LaAg₃(CN)₆·3H₂O (P6₃/mcm, no. 193)
functional: r²SCAN+rVV10
remark: without LO-TO splitting
ω_max(Γ): 3656 cm-1

NiGeO2 (P1)
functional: r²SCAN+U and HSE06
remark: signs depend on the cell's orientation
piezoelectric modulus d21: -2.7 pC/N
piezoelectric modulus d22: -11.0 pC/N
piezoelectric modulus d23: -33.2 pC/N
piezoelectric modulus d24: 18.5 pC/N
piezoelectric modulus d25: -57.1 pC/N
piezoelectric modulus d26: 26.6 pC/N